| Formula | Symmetry | Case | Theory | Remark | Result |
|---|---|---|---|---|---|
| AgAl7 | R-3m | (11-20) surface, 5.7 Å film | HSEsol | - | theoretical bandgap 0.0 eV |
| Co3PdZr2Si4 | C222 | - | PET-OMat-S (machine-learned potential) | - | vt (polycrystal) 3.480 km/s; Debye temperature from elastic constants 477.7 K |
| CrB-type manganese monoboride | - | (1 0 0) facet, d_slab = 7.3 Å | HSE | - | net magnetic moment μ 1.6 Bohr magnetons per atom |
| SnSb₃ | R3̄m | (0001) facet, d_slab = 11.0 Å | r²SCAN+SOC | doubtful | DOS near EF (about ±0.2 eV) 0.335 states/eV per atom |
| Ba₂YAg₃Bi₄ | P4̄m2 | V_Ba⁰ defect, supercell size: 30 atoms, reference: pure elements | SevenNet-0 (machine-learned potential) | doubtful: it relaxed to a cell whose proportions differ from the given one's by over 8% | E_form 2.7 eV |
| ScRu₂Ga₂ | P4/mbm | (1 0 0) facet, d_slab = 3.5 Å | r²SCAN | - | mean NN distance 2.516 Å; vertical distance between the film's topmost and bottommost nuclei 2.624 Å; shortest interatomic distance 2.494 Å |
| WMoIrAg | - | (001)-cut slab, ca. 10 Å thick, in the ordered crystal's own setting | PBEsol+DMFT | - | highest long-lived on-site d-electron moment in the paramagnetic (PM) phase 0.553 Bohr magnetons; largest instantaneous d-shell magnetic moment 1.951 Bohr magnetons; quasiparticle mass renormalisation 1.275 |
| Zr3RuRh2 | P4/mmm | neutral Zr vacancy (next to 8 Rh), 24-atom cell, from the pure elements | WC | doubtful: it includes the strain energy of another functional's geometry | E_form 2.9 eV |
| CoAgCu | P2/m | - | GGA-PBEsol | - | atomic volume 13 A^3/atom |
| Hf₂ZnC | P6₃/mmc | P_C defect, 1/8 substitution | r²SCAN+SOC | - | DOS near EF (about ±0.4 eV) 0.525 states/eV per atom |
| BaNbAs | P4/nmm | V_As⁰ defect, supercell size: 48 atoms, reference: pure elements | HSE | doubtful: it includes the strain energy of another functional's geometry | E_form 4.9 eV |
| In3Se2 | Fdd2 | - | PET-MAD-S 1.6 (machine-learned potential) | without LO-TO splitting | highest optical phonon frequency at Γ 161 1/cm |
| YV2Al4 | I4/mmm | - | GGA-PBEsol | - | DOS near EF (about ±0.2 eV) 0.597 states/eV per atom |
| Rb₂AgRhCl₆ | - | (101̄0)-cut slab, thickness ≈ 12 Å, indices referred to the ordered cell, Cs substituted for the outermost Rb | GGA-PBEsol | - | theoretical bandgap 1.4 eV |
| Cd₄Hg₃SeTe₆ | P1 | As_Te defect (site 3 of 6), 1/12 substitution | r²SCAN+SOC | - | substitution energy 1.2 eV |
| MoRu₂Ni | Imm2 | (1 0 0) facet, d_slab = 8.1 Å | GGA-PBEsol | - | DOS near EF (about ±0.2 eV) 1.235 states/eV per atom |